DFT results

| Crystal | Space group | Case | Theory | Remark | Result |
|---|---|---|---|---|---|
| MnCo2Ge | Fm-3m | Ga substituting for Mn, 1 in 8 | DFT-PBEsol | - | density of states within about 0.4 eV of the Fermi level 0.410 states/eV per atom; net spin moment of the cell 36.01 μB; largest spin moment on one atom 3.004 μB |
| VSnGe | P3212 | - | r2SCAN+rVV10 | - | density of states within about 0.4 eV of the Fermi level 0.453 states/eV per atom; spin polarisation near the Fermi level 5.18 %; largest spin moment on one atom 1.098 μB; energy of mixing from VGe2 and VSn2 in the P6222 structure 54.82 meV/atom |
| V2HfTa2C5 | #160 | B substitutional on C (B_C) (next to 3 Hf and 3 Ta), sublattice concentration 1/20 | r2SCAN+SOC | - | density of states within about 0.4 eV of the Fermi level 0.337 states/eV per atom |
| VPt3Se5Te3 | #156 | Bi substitutional on Pt (Bi_Pt) (site 3 of 3), sublattice concentration 1/9 | rVV10 | - | density of states within about 0.4 eV of the Fermi level 0.479 states/eV per atom; spin polarisation near the Fermi level 39.98 %; net spin moment of the cell 4.424 μB; largest spin moment on one atom 1.697 μB |
| RuCoCu2Al6 | #156 | - | hybrid DFT (HSE06) | - | density of states within about 0.4 eV of the Fermi level 0.298 states/eV per atom |
| Ta5Si3 (pentatantalum trisilicide) | #69 | - | HSE12s | - | density of states within about 0.4 eV of the Fermi level 0.292 states/eV per atom |
| Ba2Mg17 | #166 | neutral Mg monovacancy (VMg) (10-fold site), calculated in a cell of 38 atoms | DFT (r2SCAN) | - | density of states within about 0.4 eV of the Fermi level 0.513 states/eV per atom |
| TiPd12Sn3 | #123 | neutral Pd-on-Sn antisite defect (PdSn) (site 2 of 2), calculated in a cell of 32 atoms | DFT (LDA) | - | density of states within about 0.4 eV of the Fermi level 0.605 states/eV per atom |
| V3WAl2C2 | #156 | - | hybrid DFT (HSE06) | - | density of states within about 0.4 eV of the Fermi level 0.428 states/eV per atom |
| NbAsSe | #71 | - | hybrid DFT (HSE06) | - | density of states within about 0.4 eV of the Fermi level 0.369 states/eV per atom |
| YNi2Al3 | #191 | neutral Y monovacancy (VY) (18-fold site), calculated in a cell of 36 atoms | AM05 | - | density of states within about 0.4 eV of the Fermi level 0.472 states/eV per atom |
| Fe6AlGe | #187 | neutral Ge-on-Fe antisite defect (GeFe) (site 2 of 2), calculated in a cell of 24 atoms | vdW-DF-cx | - | density of states within about 0.4 eV of the Fermi level 0.856 states/eV per atom; spin polarisation near the Fermi level -33.37 %; net spin moment of the cell 35.36 μB; largest spin moment on one atom 2.196 μB |
| Ni3AuIn2 | #187 | neutral In monovacancy (VIn) (9-fold site), calculated in a cell of 36 atoms | DFT (LDA) | - | density of states within about 0.4 eV of the Fermi level 0.931 states/eV per atom |
| MoAl5 | #182 | Pt substitutional on Al (PtAl) (site 1 of 3), sublattice concentration 1/30 | DFT (LDA) | - | density of states within about 0.4 eV of the Fermi level 0.351 states/eV per atom |
| CsRbHg2 | P-1 | - | DFT-PBEsol | - | density of states within about 0.4 eV of the Fermi level 0.632 states/eV per atom; energy of mixing from CsHg and RbHg in the P-1 structure 2.209 meV/atom |
| Pt2In3Ga | #224 | - | DFT-PBEsol | doubtful | density of states within about 0.4 eV of the Fermi level 0.347 states/eV per atom |
| pyrite-type palladium diselenide | - | - | SCAN+rVV10 | - | density of states within about 0.4 eV of the Fermi level 0.549 states/eV per atom |
| Tl8Al | #12 | - | hybrid DFT (HSE06) | - | density of states within about 0.4 eV of the Fermi level 0.416 states/eV per atom |
| hexagonal WC | P-6m2 | Mg substituting for W, 6.25% Mg | hybrid DFT (HSE06) | - | density of states within about 0.4 eV of the Fermi level 0.202 states/eV per atom |
| TaIrCo | P63/mmc | Nb substituting for Ta, 16.7% Nb | DFT (LDA) | - | density of states within about 0.4 eV of the Fermi level 0.688 states/eV per atom |
| fcc platinum | - | - | OFR2 | - | density of states within about 0.4 eV of the Fermi level 1.532 states/eV per atom |
| Y4Au3Al | #25 | - | hybrid DFT (HSE06) | - | density of states within about 0.4 eV of the Fermi level 0.666 states/eV per atom |
| MgZr6Al | #123 | - | OFR2 | - | density of states within about 0.4 eV of the Fermi level 0.957 states/eV per atom |
| V2W7 | #164 | Re substitutional on W (Re_W) (next to 1 V and 7 W), sublattice concentration 1/28 | DFT-PBEsol | - | density of states within about 0.4 eV of the Fermi level 0.435 states/eV per atom |